First-principles data

* polar orthorhombic HfO2 in Pca21, no. 29, C_O–V_O, charge +3, spin 1/2, on the O site with 3 Hf at a mean 2.10 Å and the O site with 4 Hf at a mean 2.18 Å, about C1 symmetry, nucleus: Hf with 5 O at 2.05 to 2.13 Å and 1 C at 2.20 Å, 2.2 Å from the atom with the most spin: DD-PBE0 on HSE06 geometries (remark: the electron may be partly the host's own) Voronoi spin population of the atom 0.058 electrons
* 4H-SiC in P63mc, interstitial Pt, 4H polytype, charge +1, spin 1/2, about C1 symmetry, nucleus: C with 4 Si at 1.85 to 1.91 Å, 2.68 Å from the atom with the most spin: r2SCAN on HSE06 geometries Voronoi spin population of the atom 0.018 electrons
* ordered Hf0.5Zr0.5O2 in Pc, no. 7, F_O–Ti_Hf, polar orthorhombic phase, Hf and Zr in alternate (001) planes, charge 0, spin 1/2, on the O site with 2 Hf and 1 Zr at a mean 2.11 Å, about C1 symmetry, nucleus: Hf with 7 O at 2.02 to 2.29 Å, 3.72 Å from the atom with the most spin: PBEsol on HSE06 geometries Voronoi spin population of the atom 0.004 electrons
* tetragonal rutile SnO2, Co_Sn center, charge 0, spin 1/2, about D2h symmetry, nucleus: Sn with 6 O at 2.06 to 2.07 Å, 5.85 Å from the atom with the most spin, mean of 4 alike: PBEsol on HSE06 geometries Voronoi spin population of the atom 0.000 electrons
* monoclinic ZrO2 in P21/c, no. 14, Ag_Zr center, charge +2, spin 1/2, about C1 symmetry, nucleus: Ag with 6 O at 1.96 to 2.10 Å, part of the defect, 2.87 Å from the atom with the most spin: DD-PBE0 on HSE06 geometries (remark: a lower, rearranged state exists) Voronoi spin population of the atom -0.003 electrons
* zinc-blende GaAs, Zn_Ga–V_As, charge +1, spin 1/2, about Cs symmetry, nucleus: Ga with 3 As at 2.40 to 2.41 Å, 4.24 Å from the atom with the most spin, mean of 2 alike: DD-PBE0 on HSE06 geometries (remark: this charge is never the stable one) Voronoi spin population of the atom 0.100 electrons
* diamond-cubic Ge in Fd-3m, no. 227, Cr_Ge center, at the measured lattice, charge 0, spin 1, about Td symmetry, nucleus: Ge with 4 Ge at 2.44 to 2.45 Å, 4.01 Å from the atom with the most spin, mean of 12 alike: HSE06 (remark: may be spin-contaminated) Voronoi spin population of the atom -0.018 electrons, s contribution to the site's PAW-sphere spin magnetisation 0.001 electrons, local p-channel spin population (PAW-sphere projection) -0.008 electrons, d-orbital spin population in the atom's PAW sphere -0.002 electrons
* alpha-Al2O3, Rh_Al center, charge -2, spin 1, about C3 symmetry, nucleus: Rh with 6 O at 2.13 to 2.27 Å, part of the defect and with the most spin: r2SCAN on HSE06 geometries Voronoi spin population of the atom 1.604 electrons
* diamond cubic Si in Fd-3m, Bi on Si's site next to Se on Si's site, charge 0, spin 1/2, about C3v symmetry, nucleus: Si with 4 Si at 2.36 to 2.37 Å, 5.81 Å from the atom with the most spin, mean of 6 alike: r2SCAN on HSE06 geometries (remark: probably depends on the cell's size) Voronoi spin population of the atom 0.008 electrons
* C in Fd-3m, no. 227, Au_C center, charge -2, spin 1/2, about Cs symmetry, nucleus: C with 4 C at 1.52 to 1.55 Å, 5.36 Å from the atom with the most spin: r2SCAN on HSE06 geometries Voronoi spin population of the atom 0.013 electrons